We ran r2SCAN+U and HSE06 on F8 Ni1 Sb2 (C2/c, monoclinic) and found that its ωLO,max is 643 1/cm.